## non-crystalline InGaZnO4 formed by cooling at 270 kelvin per picosecond, O atom (neighbours Ga at 1.86 Å (which has 4 O), In at 2.16 Å (5 O), Zn at 2.18 Å (4 O), In at 2.18 Å (4 O); 2.62 Å from the defect) at an O vacancy holding one H (charge +1; as H on metal; the missing O was bonded to 2 In and 1 Zn; nearest metals Zn at 1.9 Å, In at 2.1 Å, In at 2.3 Å, Ga at 3.2 Å and Ga at 3.3 Å)
LAK ΔSCF on r2SCAN geometries results
remark: not checked against measurements; a learned potential made the glass; without the cell's charged background, about 0.2 eV higher per unit of positive charge
core-level O 1s binding-energy shift (relative to its element's mean in the defect-free film): 0.35 eV